{"formula": "Ca2Cd6SiGe", "sg": "P4mm", "case": "-1.6% uniaxial strain along [001]", "xc": "DFT (PBEsol)", "V/N [Å^3/atom]": 23}
{"formula": "SrSi6N8", "sg": "Imm2", "case": "+1.5% shear strain between [001] and [100]", "xc": "DFT (PBEsol)", "average nearest-neighbor distance [angstrom]": 1.779, "smallest first-neighbour distance of nitrogen [angstrom]": 1.681, "longest N–neighbour distance in the first coordination sphere [angstrom]": 1.770}
{"formula": "trigonal ordered Ga0.5Al0.5As0.5Sb0.5", "sg": "P3m1, No. 156", "case": "at p = 1 GPa", "xc": "DFT (PBEsol)", "remark": "without LO-TO splitting", "highest optical phonon frequency at Γ [1/cm]": 331}
{"formula": "ZrS2", "case": "sheet, +4.8% uniaxial strain in its plane, at right angles to a shortest lattice vector", "xc": "DFT (PBEsol)", "average nearest-neighbor distance [angstrom]": 2.552, "thickness t measured between outermost atomic centres [angstrom]": 2.827, "smallest first-neighbour distance of sulfur [angstrom]": 2.552, "longest S–neighbour distance in the first coordination sphere [angstrom]": 2.594, "lateral strain ε_lat (in-plane) [%]": -0.738}
{"formula": "tetragonal Ca3MgO4", "sg": "P4/mmm, No. 123", "xc": "r2SCAN meta-GGA", "bulk modulus B [GPa]": 122}
{"formula": "monoclinic ordered InP0.6As0.4", "sg": "Cm, No. 8", "case": "-1% [001] uniaxial strain", "xc": "DFT (PBE)", "strain energy [meV per atom]": 0.774, "applied uniaxial stress (σ > 0 for tension) [GPa]": -0.902}
{"formula": "Si2N2O", "sg": "Imm2", "xc": "r2SCAN meta-GGA", "electron effective mass [mₑ]": 0.48}
{"formula": "wurtzite lithium chloride", "measured": "LiCl (NaCl structure, Fm-3m): band gap = 9.4 eV", "xc": "HSE06 hybrid DFT", "calculated electronic band gap [eV]": 7.3}